Calculated properties

With r2SCAN, we obtain for Cu at the Σ9 (221)[1-10] symmetric tilt grain boundary in bcc Mo (substituting on the most compressed Mo site, one solute atom per 0.89 nm²) (remark: this method missed its lab check) a segregation energy relative to a substitutional site in bulk Mo (negative = favorable segregation) of -1.52 eV.